DFT results

With MACE-MPA-0+D3(BJ) (machine-learned potential), we obtain for Sc2ZnHfO6 in R3 an elastic stiffness c44 of 57.97 GPa, a Poisson's ratio (Hill) of 0.328, a polycrystalline longitudinal elastic wave velocity vl of 6.302 km/s, an isotropic aggregate VS of 3.190 km/s and an elastic-constant Debye temperature TD of 468.7 K.

With HISS, we obtain for InGa4P5 in R3m, #160 (cell parameters taken from InGa4As5) a computed lowest direct band-gap energy E_dir of 1.660 eV.

With HSE06, we obtain for RbLiHfF6 in P312, #149 a computed lowest direct band-gap energy E_dir of 9.482 eV.

Calculations on IrPt2Al2 in P-3m1, #164 (under 5 GPa) with WC yield a cell volume per atom of 15 A^3/atom.